Calculated properties

orthorhombic Cu5Au6Ge (Cmmm) was studied in DFT-r2SCAN, where its formation energy equals 0.0 eV/atom. rhombohedral ScIr3Si7 (R-3c) was studied in DFT-r2SCAN, where its formation energy equals -0.7 eV/atom. tetragonal BiPaSi2O8 (I-4m2) was studied in DFT-r2SCAN, where its formation energy equals -2.9 eV/atom. Within DFT-r2SCAN, Na4NpTa3N8 (R-3m) is found to have a formation energy of -1.1 eV/atom. monoclinic Mg2Ni2Al (C2/c) was studied in DFT-r2SCAN, where its formation energy equals -0.3 eV/atom. tetragonal Ti8PdSi2Sb4 (I-42m) was studied in DFT-r2SCAN, where its formation energy equals -0.7 eV/atom. Within DFT-r2SCAN, orthorhombic Zr5TaRu6 (Immm) is found to have a formation energy of -0.7 eV/atom. Within r²SCAN+rVV10, CsPbRhCl6 (P312) is found to have a formation energy of -1.4 eV/atom. tetragonal UNp3N4 (I4/mmm) was studied in DFT-r2SCAN, where its formation energy equals -1.6 eV/atom. rhombohedral NaDyIn2Cl6 (R3) was studied in r²SCAN+rVV10, where its formation energy equals -1.9 eV/atom. orthorhombic CaFeB14 (Imma) was studied in DFT-r2SCAN, where its formation energy equals -0.2 eV/atom. Mg6CoMnO8 (P4/mmm) was studied in r²SCAN+U, where its formation energy equals -2.7 eV/atom.